Simulation summary

Calculations on a substitutional Ga dopant next to an interstitial Mn atom (Ga_{Si}–Mn_{i}) in diamond cubic silicon (total magnetic moment 5 μB for q = +1 and 4 μB for q = 0) with DD-r2SCAN (remark: such values missed their lab check) yield an energy released on relaxing charge state +1 from the equilibrium geometry of charge state 0 to its own of 0.08 eV, a SHR in charge state +1, from the geometry of charge state 0 of 3.3, an effective phonon energy ħΩ in charge state +1, along the +1/0 configuration coordinate of 24 meV, an energy released on relaxing charge state 0 from the equilibrium geometry of charge state +1 to its own of 0.07 eV, a SHR in charge state 0, from the geometry of charge state +1 of 3.0 and an effective phonon energy ħΩ in charge state 0, along the +1/0 configuration coordinate of 24 meV. With HSE, we obtain for Sc incorporated on the Si sublattice next to a vacancy on the C sublattice (Sc_{Si}–V_{C}) in 4H-silicon carbide (hk configuration, C(h) and Si(k) sites, total magnetic moment 0 μ_B for q = +1 and 1 μ_B for q = 0) (remark: such values missed their lab check) an energy released on relaxing charge state +1 from the equilibrium geometry of charge state 0 to its own of 0.50 eV, a SHR in charge state +1, from the geometry of charge state 0 of 11, an effective phonon energy ħΩ in charge state +1, along the +1/0 configuration coordinate of 42 meV, an energy released on relaxing charge state 0 from the equilibrium geometry of charge state +1 to its own of 0.47 eV, a SHR in charge state 0, from the geometry of charge state +1 of 9.9 and an effective phonon energy ħΩ in charge state 0, along the +1/0 configuration coordinate of 41 meV. Calculations on S incorporated on the N sublattice next to an interstitial H atom (S_{N}–H_{i}) in α-gallium(III) nitride (total magnetic moment 0 μB for q = +2 and 1 μB for q = +1) with r²SCAN (remark: one charge is never the lowest (negative U); the pair isn't bound at some charges; such values missed their lab check) yield an energy released on relaxing charge state +2 from the equilibrium geometry of charge state +1 to its own of 0.83 eV, a SHR in charge state +2, from the geometry of charge state +1 of 24, an effective phonon energy ħΩ in charge state +2, along the +2/+1 configuration coordinate of 30 meV, an effective phonon energy ħΩ in charge state +1, along the +2/+1 configuration coordinate of 30 meV and a PL band width W(0 K) for hole capture by the +1 state of 0.44 eV. With HSE, we obtain for N incorporated on the O sublattice next to a vacancy on the O sublattice (N_{O}–V_{O}) in monoclinic hafnia (3-fold Hf-coordinated O site (mean distance 2.08 Å) and 3-fold Hf-coordinated O site (mean distance 2.08 Å), total magnetic moment 0 μB for q = +3 and 1 μB for q = +2, metastable configuration for q = +3) (remark: a lower electronic state was found; one charge is never the lowest (negative U); such values missed their lab check) an energy released on relaxing charge state +3 from the equilibrium geometry of charge state +2 to its own of 2.15 eV and an energy released on relaxing charge state +2 from the equilibrium geometry of charge state +3 to its own of 3.65 eV. With HSE, we obtain for Mo incorporated on the Al sublattice (Mo_{Al}) in α-aluminum oxide (R-3c) (total magnetic moment 1 μB for q = +2 and 2 μB for q = +1) (remark: such values missed their lab check) an energy released on relaxing charge state +2 from the equilibrium geometry of charge state +1 to its own of 1.16 eV, a SHR in charge state +2, from the geometry of charge state +1 of 14, an effective phonon energy ħΩ in charge state +2, along the +2/+1 configuration coordinate of 72 meV, an energy released on relaxing charge state +1 from the equilibrium geometry of charge state +2 to its own of 1.21 eV, a SHR in charge state +1, from the geometry of charge state +2 of 15 and an effective phonon energy ħΩ in charge state +1, along the +2/+1 configuration coordinate of 70 meV. Calculations on an O-vacancy complex (O_{C}–V_{C}) in diamond (carbon) (total magnetic moment 3 μB for q = -1 and 2 μB for q = -2) with HSE (remark: the spin is unsure; a lower electronic state was found; such values missed their lab check) yield an energy released on relaxing charge state -1 from the equilibrium geometry of charge state -2 to its own of 0.27 eV, a SHR in charge state -1, from the geometry of charge state -2 of 3.9, an effective phonon energy ħΩ in charge state -1, along the -1/-2 configuration coordinate of 68 meV, an energy released on relaxing charge state -2 from the equilibrium geometry of charge state -1 to its own of 0.26 eV, a SHR in charge state -2, from the geometry of charge state -1 of 3.8 and an effective phonon energy ħΩ in charge state -2, along the -1/-2 configuration coordinate of 67 meV. Calculations on a Ga antisite on the Zn site next to a vacancy on the Zn sublattice (Ga_{Zn}–V_{Zn}) in IGZO (P2/m) (cation-ordered structure, total magnetic moment 1 μB for q = 0 and 0 μB for q = -1) with HISS (remark: one charge is never the lowest (negative U); such values missed their lab check) yield an energy released on relaxing charge state 0 from the equilibrium geometry of charge state -1 to its own of 1.19 eV, a SHR in charge state 0, from the geometry of charge state -1 of 35, an effective phonon energy ħΩ in charge state 0, along the 0/-1 configuration coordinate of 30 meV, an energy released on relaxing charge state -1 from the equilibrium geometry of charge state 0 to its own of 1.32 eV, a SHR in charge state -1, from the geometry of charge state 0 of 34 and an effective phonon energy ħΩ in charge state -1, along the 0/-1 configuration coordinate of 35 meV. With HISS, we obtain for Cl incorporated on the O sublattice (Cl_{O}) in cubic yttria (total magnetic moment 1 μB for q = 0 and 2 μB for q = -1) (remark: such values missed their lab check) an energy released on relaxing charge state 0 from the equilibrium geometry of charge state -1 to its own of 1.41 eV, a SHR in charge state 0, from the geometry of charge state -1 of 36, an effective phonon energy ħΩ in charge state 0, along the 0/-1 configuration coordinate of 34 meV and an effective phonon energy ħΩ in charge state -1, along the 0/-1 configuration coordinate of 35 meV.